{"compound": "rhombohedral Au3AgO2", "space_group": "#166", "method": "LDA (VWN)", "m_h* (harmonic average over directions) [m_e]": 0.294}
{"compound": "orthorhombic SiC (silicon carbide)", "space_group": "#44", "method": "DFT-PBE", "m_h* (harmonic average over directions) [m_e]": 0.413, "observed": "SiC (6H, P63mc): hole mass = 1 m_e"}